Simulation summary

Cu2 Ge2 Y1 in I4/mmm, #139 was studied in DFT (LDA), where its density of states within about 0.2 eV of the Fermi level equals 0.223 states/eV per atom. rock-salt HfB was studied in DFT (r2SCAN), where its density of states within about 0.2 eV of the Fermi level equals 0.518 states/eV per atom and its mean Fermi velocity equals 7.271 10⁵ m/s. Within DFT (PBEsol), fluorite-type CoSi₂ is found to have a density of states within about 0.2 eV of the Fermi level of 0.341 states/eV per atom, a mean Fermi velocity of 7.549 10⁵ m/s, a shear modulus (Hill average) of 71.70 GPa, a Young's modulus (Hill average) of 191.6 GPa, an elastic constant C11 of 260.6 GPa and an elastic constant C12 of 161.9 GPa. Experiment gives it a Young's modulus of 160 GPa, a C11 of 225 GPa (single crystal, 298 K, ultrasonic) and a C12 of 138 GPa (single crystal, 298 K, ultrasonic). Si2 Ta1 V1 in R3̄m, #166 was studied in DFT (PBE), where its density of states within about 0.2 eV of the Fermi level equals 0.807 states/eV per atom and its mean Fermi velocity equals 3.455 10⁵ m/s. Nb1 P1 in Fm3̄m, #225 was studied in DFT (r2SCAN), where its density of states within about 0.2 eV of the Fermi level equals 0.685 states/eV per atom and its mean Fermi velocity equals 7.401 10⁵ m/s. ordered Ba₀.₂₅Ca₀.₇₅ in Fm3̄m, #225 (same cell size and shape as BaSr₃) was studied in DFT (PBEsol) (remark: doubtful), where its density of states within about 0.2 eV of the Fermi level equals 1.734 states/eV per atom and its mean Fermi velocity equals 2.517 10⁵ m/s. C1 Ge1 Si1 Sn1 in Pmn2₁, #31 was studied in rSCAN, where its density of states within about 0.2 eV of the Fermi level equals 0.272 states/eV per atom. Nb1 Si6 Ta2 in C222, #21 (biaxial ε_∥ = -1%, (001) plane) was studied in DFT (r2SCAN) (remark: doubtful: the average over energy may be far from the value at the Fermi level itself, and can even change the other way), where its density of states within about 0.2 eV of the Fermi level equals 0.362 states/eV per atom.